First-principles data

We ran r2SCAN+rVV10 on face-centered cubic Pt(100) on tetragonal CaHI(001) (remark: this method failed a lab check: work of separation) and found that its work of separation is 0.759 J/m^2.
When tetragonal InGaP$_{2}$(112) [zincblende (110)] on orthorhombic LaGaO$_{3}$(100) is calculated with r2SCAN+rVV10, the work of separation is 1.45 J/m^2, the shortest interatomic distance across the interface is 1.96 angstrom and the interface dipole is 1.39 eV.
We ran r2SCAN+rVV10 on P21/c TaON(11-1) on P21/c HfO2(11-1) and found that its work of separation is 3.18 J/m^2, its shortest interatomic distance across the interface is 1.98 angstrom and its interface dipole is 0.325 eV.
We ran r2SCAN+rVV10 on hexagonal Ta$_{3}$AlC$_{2}$(0001) on hexagonal Ta$_{2}$AlC(0001) and found that its work of separation is 6.99 J/m^2, its shortest interatomic distance across the interface is 2.99 angstrom and its contact potential difference Φ(Ta$_{3}$AlC$_{2}$) − Φ(Ta$_{2}$AlC) is -0.0652 eV.
When cubic CeO$_{2}$(111) on rhombohedral Sb$_{2}$Te$_{3}$(0001) is calculated with r2SCAN+rVV10, the work of separation is 0.304 J/m^2, the shortest interatomic distance across the interface is 3.11 angstrom and the interface dipole is 0.114 eV.
When hexagonal Ti$_{3}$Se$_{4}$(10$\bar{1}$0) on cubic RuAl(110) is calculated with r2SCAN+rVV10, the work of separation is 1.85 J/m^2, the shortest interatomic distance across the interface is 2.29 angstrom and the contact potential difference Φ(Ti$_{3}$Se$_{4}$) − Φ(RuAl) is -1.16 eV.
We ran r2SCAN+rVV10 on I4/mcm CuAl2(101) on P-4m2 AlGaAs2(100) [zincblende (110)] (remark: this method failed a lab check: work of separation) and found that its work of separation is 1.34 J/m^2.
We ran r2SCAN+rVV10 on Fm-3m K2PdCl6(111) on P42/mnm MgF2(110) and found that its work of separation is 0.305 J/m^2, its shortest interatomic distance across the interface is 2.74 angstrom and its interface dipole is -0.522 eV.